Calculated properties

AmOCl [P4/nmm]
functional: DFT (r2SCAN)
net magnetic moment: 2.00 μB per atom

ScNi7O12 [Im-3]
functional: DFT-PBEsol
net magnetic moment: 0.00 μB per atom

NbWFe2Co8 [P-4m2, No. 115], biaxially strained by +0.75% in the (100) plane
functional: DFT-PBEsol
net magnetic moment: 0.99 μB per atom

ZrCoCu4 [F-43m]
functional: DFT-PBEsol
net magnetic moment: 0.08 μB per atom